First-principles data

We ran r2SCAN on Co incorporated on the Si sublattice in Si2N2O (space group Cmc21) (spin state with total moment 5 μB for defect charge 0 and 4 μB for defect charge -1) (remark: such barriers missed their lab check, and real ones can be far lower) and found that its classical capture barrier from the configuration-coordinate curves (hole capture at charge -1) is 0.18 eV and its Marcus capture barrier (hole capture at charge -1) is 0.16 eV.
We ran rev-vdW-DF2//r2SCAN+rVV10 on the reaction Ta-N-H* + Si2Cl6 → Ta-N-Si(SiCl3)Cl2* + HCl (next cycle's ligand exchange; following N-H* + TaCl5 → N-TaCl4* + HCl and then N-TaCl4* + NH3 → N-TaCl3(NH2)* + HCl and then N-TaCl3(NH2)* + NH3 → N-TaCl2(NH2)2* + HCl and then N-TaCl2(NH2)2* + NH3 → N-TaCl(NH2)3* + HCl and then N-TaCl(NH2)3* + NH3 → N-Ta(NH2)4* + HCl; the grafted Ta is bonded to one NH of the surface; SiCl3 = trichlorosilyl) on β-phase Si3N4(0001) at coverages of 6.0 NH2 nm⁻² and 6.0 NH nm⁻² (computational cell spanning 1.50 nm^2) (remark: not checked against measurements; other bonds change too) and found that its reaction energy (from the separated reactants to the separated products) is -0.35 eV, its reaction energy (from the separated reactants to the adsorbed products, before desorption) is -1.38 eV and its desorption energy of the gaseous product is 1.02 eV.
When the reaction Si-O + H2 → Si-H + H-O of one molecule with one Si-O bond in glassy Si4O5N2 (transition structure for one 1.65 Å bond taken as typical, between an attacked Si with 2 O and 2 N nearest neighbours and a leaving O with 2 Si at 139° to the bond) is calculated with r2SCAN+rVV10 (remark: a learned potential made the glass; the highest of 2 saddles), the imaginary wavenumber with the rest of the glass held still is 488 cm-1, the distance from the attacked Si to the leaving O is 1.89 Å, the distance from the attacked Si to the molecule's attacking H is 1.66 Å, the distance from the molecule's attacking H to the transferred H is 1.26 Å and the distance from the leaving O to the transferred H is 1.07 Å.
We ran rev-vdW-DF2 on the band of the Mo-F stretch of F bonded to Mo and Ru (mixed with the skeletal bend at Mo bonded to five F and three Ru; skeletal bend at Ru bonded to F and 9 Ru; the lower in wavenumber of 2 such; one mode per cell) at the reacting site after the step MoF6 → MoF5* + F* on Ru(0001) (clean) (slab model with a cell area of 1.0 nm²) (remark: not checked against measurements; the product may have lower forms) and found that its infrared intensity (per cell, field normal to the surface) is 5.0 km/mol.
We ran rev-vdW-DF2//r2SCAN+rVV10 on the reaction Hf* + F* + Hacac(g) → Hf(acac)* + HF(g) at a top Hf atom (originally bonded to 6 F; already out on the surface, 6.3 Å from its lattice site) on fluorinated monoclinic HfO2(-111), with 18.3 F per nm² (in a rebuilt form of the surface, 1.31 nm² cell) (remark: not checked against measurements; the surface has many rebuilt forms, and lower ones may exist; the surface is metastable, as it has a lower form) and found that its reaction energy of the ligand's uptake is -0.75 eV.
When an interstitial He atom in Mo3Si (space group Pm-3n) (He dissolved from He gas into its most stable position, adjacent to 3 Mo and 2 Si) is calculated with r2SCAN (remark: not checked against measurements), the solution energy (without zero-point energy) is 5.62 eV and the solution energy (with zero-point energy) is 5.71 eV.
When Ti on Zr's site in amorphous ZrB2 (mean over sites) is calculated with PBEsol on r2SCAN geometries (remark: not checked against measurements; a learned potential made the glass; sites were chosen for an easy hop of the host's atom), the binding energy to a neighbouring Zr vacancy (positive if they attract) is -0.11 eV, the barrier to hop into a neighbouring Zr vacancy is 1.45 eV and the activation energy of the vacancy hop relative to Zr's own (barrier difference less binding) is 0.16 eV.
When a random distribution of Si on the Al sublattice of CuAl2 (space group I4/mcm) (18% of Al sites, equivalent to 11.9 per 100 total lattice sites) is calculated with r2SCAN on PBEsol geometries, the rough share of the projected density of states at the Fermi level (on Cu) is 53 %, the rough share of the projected density of states at the Fermi level (on Al) is 36 % and the rough share of the projected density of states at the Fermi level (on Si) is 11 %.
When gaseous Fe(O2CH) (name: (formato)iron) is calculated with binary-encounter-Bethe (BEB) theory on G0W0 levels//ωB97X-D3(BJ) (remark: not checked against measurements; a ground state's spin is unsure), the total electron-impact ionization cross section at 8 eV is 0.0483 Å², the total electron-impact ionization cross section at 10 eV is 0.380 Å², the total electron-impact ionization cross section at 12 eV is 0.745 Å², the total electron-impact ionization cross section at 15 eV is 1.60 Å², the total electron-impact ionization cross section at 20 eV is 3.20 Å² and the total electron-impact ionization cross section at 30 eV is 5.64 Å².
We ran r2SCAN on C incorporated on the O sublattice in HfO2 (space group Pca21) (O site with 4 Hf ligands, mean bond length 2.18 Å, net spin moment 0 μB when the charge is +4 and 1 μB when it is +3, metastable geometry at charge +4) (remark: it has rearranged away from the named sites; this method missed its lab check) and found that its transition level above valence band (+4/+3) is 1.59 eV and its transition level below conduction band (+4/+3) is 3.34 eV.
We ran r2SCAN+rVV10 on tetragonal (P42/nmc) Hf0.5Zr0.5O2 with Sr on 3.12% of the cation sites and compensating vacancies on 1.56% of the O sites (clamped to the polar phase's (111) plane at 0% biaxial strain, in its own lowest orientation, one quasi-random Zr16Hf15SrO63 cell) (remark: this method missed its lab check) and found that its energy relative to the polar Pca21 film is 39.0 meV per formula unit.
We ran rev-vdW-DF2//r2SCAN+rVV10 on hydroxylated α-Al2O3(1-102), with 4.1 terminal OH and 4.1 bridging OH per nm², after replacing 5.8 OH per nm² by F (in-plane supercell area: 1.22 nm2) (remark: a rebuilt layer, which a real surface needn't reach; the starting surface has a lower form) and found that its shift of the vacuum level from the unmodified surface (against the potential deep in the slab) is 1.02 eV.